DFT results

4H-SiC, interstitial Hf (Hf_i) diffusion, q=0 by hybrid DFT (HSE06) (remark: The lowest form's or the saddle's largest moves, in the smaller cell and then in HSE06, add up to over 0.8 Å, so HSE06's value is less sure; this method missed its lab check) -> E_mig (within the (0 0 1) plane) 1.96 eV
beta-GaSe [P63/mmc], I on Se's site by r²SCAN+rVV10 with HSE06 band edges -> (+/0) defect level above the top of the valence band 1.32 eV, donor ionization energy (+/0) 0.56 eV, acceptor ionization energy (0/-) 1.33 eV, (0/-) defect level below the bottom of the conduction band 0.54 eV